DFT results

Crystal & Space group & Case & Theory & Remark & Result & experimental value \\
\hline
Y2Co6Al3B & #187 & uniaxial [0001] strain of -2% & PBEsol & doubtful & net magnetization 0.00 μB/atom & - \\
HgGaAlSe3Te & #1 & - & r2SCAN & - & computed E_gap 1.54 eV & - \\
Cs2K2HgSb2 & #166 & - & PBEsol & - & harmonic average of the effective mass of holes over crystal directions 1.101 m0; Voigt–Reuss–Hill shear modulus 4.26 GPa; VRH Young's modulus 11.42 GPa; C11 18.71 GPa; C12 6.56 GPa & - \\
B1 yttrium nitride & - & - & TASK & - & computed E_gap 1.07 eV & band gap = 1.5 eV \\
Mo4GeC2As & P-6m2 & - & r2SCAN & - & formation enthalpy -0.09 eV atom⁻¹ & - \\
NbTaW4CN5 & #6 & - & rev-vdW-DF2 & - & electronic DOS in a window of about ±0.4 eV centered on the Fermi energy 0.370 states/eV per atom & - \\
CaIrGaSn & #36 & at 2 GPa & HISS & - & computed E_gap 0.00 eV & - \\
CdLa2MnO6 & #146 & R3 atomic arrangement with 57% mixed pairs & r²SCAN+rVV10 & doubtful: it includes the strain energy of another functional's geometry & relative energy E_rel (reference: R-3 ordering) 73.26 meV/atom & - \\
scheelite-type barium tungstate & #88 & biaxially strained by +1% in the (100) plane & HSE06 & - & computed minimum direct band gap 6.368 eV; strain energy 0.624 meV/atom; mean in-plane normal stress in the tension-positive convention 0.765 GPa & - \\
In4SSeTe4 & #8 & - & r²SCAN+rVV10 & - & computed E_gap 0.00 eV & - \\
iridium pernitride & #58 & - & LDA & - & electronic DOS in a window of about ±0.2 eV centered on the Fermi energy 0.370 states/eV per atom & - \\
Sn3P4 & #215 & biaxially strained by +0.8% in the (111) plane & HSE06+BSE & - & median ħω of optical transitions 3.712 eV & - \\
Sr2RhFeGe2 & #115 & - & SevenNet-0 (machine-learned potential) & - & C44 20.42 GPa; Poisson's ratio (Voigt–Reuss–Hill average) 0.289; isotropic aggregate V_P 3.349 km/s; speed of sound (shear waves, polycrystal) 1.825 km/s; Θ_D (elastic) 213.9 K & - \\
C16H6Cl2N4 & P21/c & at 2 GPa & mBEEF & - & harmonic average of the effective mass of holes over crystal directions 2.440 m0 & - \\
TiZr2Cu & #99 & same cell size and shape as TiMo2Cu & LDA & - & computed E_gap 0.00 eV & - \\
Mg3Sn2Se2Te3 & C2/m & - & PBEsol & - & Θ_D (elastic) 250.6 K & - \\
C6Al2Cl10N2S4 & #2 & uniaxial [001] strain of +2% & LDA & doubtful & average electron effective mass 2.31 m0 & - \\
Cs2PtBi2 & #63 & - & HSE06 & - & computed minimum direct band gap 1.118 eV & - \\
InFeI3 & #12 & - & rev-vdW-DF2 & - & volume per atom 38.0 Å^3/atom & - \\
NaZrPO5 & #15 & biaxially strained by +2.4% in the (001) plane & r2SCAN & doubtful & harmonic average of the effective mass of holes over crystal directions 0.884 m0 & - \\
fcc argon & #225 & at 6 GPa & LDA & - & harmonic average of the effective mass of holes over crystal directions 1.217 m0 & - \\
PbH4O2Br2 & #12 & - & MACE-MPA-0 (machine-learned potential) & doubtful: it relaxed to a cell whose proportions differ from the given one's by over 8% & bulk modulus 11 GPa & - \\
In2AlP2As & #156 & - & r2SCAN & - & harmonic average of the effective mass of holes over crystal directions 0.214 m0 & - \\
C5FeS5 & #15 & at 6 GPa & rMGGAC & - & average electron effective mass 3.25 m0 & - \\
Pt7Ni5 & Pmm2 & - & r2SCAN & doubtful & Voigt–Reuss–Hill shear modulus 93.05 GPa; VRH Young's modulus 245.4 GPa; Poisson's ratio (Voigt–Reuss–Hill average) 0.319; isotropic aggregate V_P 4.564 km/s; speed of sound (shear waves, polycrystal) 2.355 km/s; Θ_D (elastic) 328.2 K & - \\
Rh3IrAl4 & #123 & - & MS2 & - & electronic DOS in a window of about ±0.2 eV centered on the Fermi energy 0.259 states/eV per atom & - \\
Na2GaH5 & #123 & - & AM05 & - & volume per atom 12.4 Å^3/atom & - \\
CdSbO2Cl & #12 & - & SOGGA & - & formation enthalpy -1.17 eV atom⁻¹ & - \\
zirconium monosulfide & #186 & - & RPA@r²SCAN & doubtful: it includes the strain energy of another functional's geometry & formation enthalpy -1.28 eV atom⁻¹ & - \\
CaLaMn4As4 & #123 & - & SevenNet-0 (machine-learned potential) & - & volume per atom 18.3 Å^3/atom & - \\
V2MoNi & P4/mmm & at 6 GPa & r2SCAN & - & electronic DOS in a window of about ±0.2 eV centered on the Fermi energy 1.204 states/eV per atom; mean carrier speed at the Fermi energy 2.486 10⁵ m/s & - \\
TiV3Co4Si4 & Pm & - & PET-OMat-S (machine-learned potential) & without LO-TO splitting & top zone-centre optical mode 453 cm-1 & - \\